Simulation summary

At the r²SCAN level, CuPd2Pt in Cmcm shows a states at the Fermi level of 1.25 per eV per atom.
At the r²SCAN level, As2Rh3 in P21/m shows a states at the Fermi level of 0.40 per eV per atom.